First-principles data

Within r²SCAN, B on the Al site (BAl) in cubic ordered Ga0.75Al0.25P (space group P-43m) (chemically ordered alloy) is found to have a net atomic charge of B from Bader analysis, defect charge state 0 of 0.56 e.